Crystal  Symmetry  System  Theory  Remark  Formation energy at the VBM for charge state 0 [eV]  Formation energy at the VBM for charge state -1 [eV]
CaAcAgTe3  P21/m  Ag vacancy, in the growth that favours it most  r2SCAN+rVV10 with HSE06 band edges  further charges may be stable  1.15  1.24